r²SCAN+SOC run on tetragonal intermetallic Nb5Ir4Zn (space group No. 123), neutral V_Ir defect (site 2 of 2), 40-atom supercell, elemental reference states (remark: doubtful: it includes the strain energy of another functional's geometry) finished: defect formation energy = 3.06 eV
r²SCAN+D3(BJ) run on tetragonal intermetallic V5Ga3 (space group No. 119), neutral v_Ga defect (next to 2 Ga and 10 V), V-rich limit, 32-atom supercell finished: defect formation energy = 2.51 eV
DFT (PBEsol) run on tetragonal CuFeCo4Se8 (copper iron cobalt selenide) (space group No. 119), neutral V_Se defect (next to 3 Co and 1 Cu), 28-atom supercell, elemental reference states (remark: not the ground state) finished: defect formation energy = 2.41 eV
DFT (PBEsol) run on tetragonal intermetallic AgAl6 (space group No. 139), neutral V_Al defect (site 3 of 3), Ag-rich limit, 35-atom supercell finished: defect formation energy = 0.67 eV
r²SCAN+SOC run on monoclinic intermetallic CaLa2Ru (space group No. 12), neutral H_i defect, 24-atom supercell, elemental reference states finished: defect formation energy = -0.80 eV
r²SCAN+rVV10 run on cubic intermetallic HfFeCo4 (space group No. 216), neutral Fe_Hf defect, 24-atom supercell, elemental reference states finished: defect formation energy = 1.60 eV
hybrid DFT (HSE06) run on trigonal BaTlO6I (space group No. 149), neutral Cu_i defect, 27-atom supercell, elemental reference states (remark: doubtful: a label or description may not fit the structure that was computed) finished: defect formation energy = 0.64 eV
PET-OMat-S (machine-learned potential) run on orthorhombic In7P3As4 (space group No. 44), neutral As_i defect, 28-atom supercell, elemental reference states finished: defect formation energy = 2.26 eV
DFT (r2SCAN) run on SnGe5Si2 (space group Pm), neutral Si-on-Sn antisite, 32-atom cell, from the pure elements finished: defect formation energy = -0.35 eV
DFT (r2SCAN) run on Hf6Zr2C3N5 (space group Cm), neutral N vacancy (site 1 of 5), 48-atom cell, from the pure elements finished: defect formation energy = 3.60 eV
r²SCAN+D3(BJ)-ATM+SOC run on tetragonal intermetallic Zr4AgZn (space group No. 123), neutral Zn_Zr defect (13-fold site), 24-atom supercell, elemental reference states (remark: doubtful: it includes the strain energy of another functional's geometry) finished: defect formation energy = 0.22 eV
DFT (PBEsol) run on rhombohedral KInO2 (potassium indium oxide) (space group No. 166), neutral K_i defect, 28-atom supercell, elemental reference states finished: defect formation energy = 4.19 eV
DFT (PBEsol) run on cubic intermetallic VOs (space group No. 221), neutral v_Os defect, Os-rich limit, 32-atom supercell finished: defect formation energy = 1.51 eV
hybrid DFT (HSE06) run on tetragonal TlCuF3 (thallium copper fluoride) (space group No. 140), neutral V_F defect (2-fold site), 30-atom supercell, elemental reference states (remark: doubtful: it includes the strain energy of another functional's geometry) finished: defect formation energy = 2.46 eV
DFT (PBEsol) run on tetragonal intermetallic TaCu3Zn2 (space group No. 123), neutral Cu_Ta defect, 24-atom supercell, elemental reference states (remark: doubtful) finished: defect formation energy = 0.88 eV
PET-MAD-S 1.6 (machine-learned potential) run on trigonal Sr2NiCu3Si2 (strontium nickel copper silicide) (space group No. 156), neutral Si_Cu defect (site 1 of 3), 32-atom supercell, elemental reference states finished: defect formation energy = 0.05 eV
DFT (LDA) run on Na2MnSnSe4 (space group P-4), neutral Cu interstitial, 32-atom cell, from the pure elements (remark: doubtful: it includes the strain energy of another functional's geometry) finished: defect formation energy = 1.02 eV
r²SCAN+D4 run on monoclinic In4P2AsSb (space group No. 6), neutral Sb_In defect (site 7 of 8), 32-atom supercell, elemental reference states (remark: doubtful: it includes the strain energy of another functional's geometry) finished: defect formation energy = 2.08 eV
DFT (PBEsol) run on orthorhombic Sc5Si2Te (space group No. 69), neutral Si_Te defect, 32-atom supercell, elemental reference states finished: defect formation energy = 0.67 eV
GAM run on VMn3Te8 (vanadium manganese telluride), neutral vanadium-on-Mn antisite defect in a sheet, 36-atom supercell, elemental reference states (remark: doubtful: it includes the strain energy of another functional's geometry) finished: defect formation energy = -0.02 eV
DFT (PBEsol) run on TaNb5C3 (space group R3), neutral Ta vacancy, 36-atom cell, from the pure elements finished: defect formation energy = 5.32 eV
DFT (r2SCAN) run on rhombohedral In8PAs3Sb4 (space group No. 160), neutral P_i defect, 48-atom supercell, elemental reference states finished: defect formation energy = 1.87 eV
DFT (r2SCAN) run on rhombohedral In3Ga3Al2As8 (indium gallium aluminum arsenide) (space group No. 160), neutral V_As defect (site 4 of 8), 64-atom supercell, elemental reference states (remark: doubtful) finished: defect formation energy = 2.51 eV
rVV10 run on trigonal Hf2Ta2SSe7 (space group No. 156), neutral Ta_i defect, 36-atom supercell, elemental reference states finished: defect formation energy = 1.18 eV
PBEsol+D3(BJ) run on monoclinic Ga2AlBAs4 (space group No. 8), neutral Cu_i defect, 48-atom supercell, elemental reference states (remark: doubtful: it includes the strain energy of another functional's geometry) finished: defect formation energy = 1.60 eV
MACE-MPA-0 (machine-learned potential) run on rhombohedral Ca3UO6 (calcium uranium oxide) (space group No. 148), neutral V_U defect (site 1 of 2), 40-atom supercell, elemental reference states finished: defect formation energy = 20.62 eV
hybrid DFT (HSE06) run on rhombohedral La2NiTiO6 (lanthanum nickel titanium oxide) (space group No. 148), neutral V_O defect, 30-atom supercell, elemental reference states (remark: not the ground state; doubtful: it includes the strain energy of another functional's geometry) finished: defect formation energy = 5.51 eV
BEEF-vdW run on rhombohedral In7PAs4Sb2 (space group No. 160), neutral V_In defect (site 1 of 7), 42-atom supercell, elemental reference states (remark: doubtful: it includes the strain energy of another functional's geometry) finished: defect formation energy = 2.78 eV
rev-vdW-DF2 run on CaSn4Se5 (space group Immm), neutral Se vacancy (site 1 of 3), 30-atom cell, from the pure elements (remark: doubtful: it includes the strain energy of another functional's geometry) finished: defect formation energy = 2.78 eV
r²SCAN+rVV10 run on hexagonal SrPt3Si2 (strontium platinum silicide) (space group No. 194), neutral Si_Pt defect (12-fold site), 36-atom supercell, elemental reference states (remark: doubtful: it includes the strain energy of another functional's geometry) finished: defect formation energy = 1.34 eV
DFT (r2SCAN) run on tetragonal intermetallic ScRu2Ga2 (space group No. 127), neutral V_Sc defect, 30-atom supercell, elemental reference states (remark: doubtful: the cell's symmetry or starting geometry may have kept it from a lower structure) finished: defect formation energy = 0.46 eV
DFT (r2SCAN) run on trigonal V3WAl2C2 (vanadium tungsten aluminum carbide) (space group No. 156), neutral v_W defect, 32-atom supercell, elemental reference states finished: defect formation energy = 1.82 eV